At the r²SCAN+rVV10 level, MgZnSe2 (magnesium zinc selenide) (Pmc2_1) shows a root-mean-square displacement of Mg along one axis at 0 K of 0.060 Å, a root-mean-square displacement of Zn along one axis at 0 K of 0.050 Å and a root-mean-square displacement of Se along one axis at 0 K of 0.045 Å. At the r²SCAN+rVV10 level, SrAl2Te4 (strontium aluminum telluride) (P4/nbm) shows a root-mean-square displacement of Sr along one axis at 0 K of 0.050 Å, a root-mean-square displacement of Al along one axis at 0 K of 0.054 Å and a root-mean-square displacement of Te along one axis at 0 K of 0.042 Å. At the r2SCAN level, NdY3S6 (neodymium yttrium sulfide) (P2_1/m) shows a root-mean-square displacement of Nd along one axis at 0 K of 0.035 Å, a root-mean-square displacement of Y along one axis at 0 K of 0.040 Å and a root-mean-square displacement of S along one axis at 0 K of 0.051 Å. At the r²SCAN+U level, Sr6YFe(BO3)6 (R-3) shows a root-mean-square displacement of Sr along one axis at 0 K of 0.041 Å, a root-mean-square displacement of Y along one axis at 0 K of 0.036 Å, a root-mean-square displacement of Fe along one axis at 0 K of 0.039 Å, a root-mean-square displacement of B along one axis at 0 K of 0.052 Å and a root-mean-square displacement of O along one axis at 0 K of 0.059 Å.